When Ge1 S1 Se1 Sn1 (Pm) ((001) biaxial strain, ε = +1%) is calculated with HSE06@PBE, the calculated VBM–CBM gap is 1.23 eV.